Calculated properties

formula  space group  functional  result
vacancy-ordered double perovskite cesium hexachlorotitanate  -  DFT-HSE06  calculated direct gap E$_g$,dir 3.605 eV
GdAg$_3$B  Pm$\bar{3}$m  PBE+U  net spin moment 1.5 μB per atom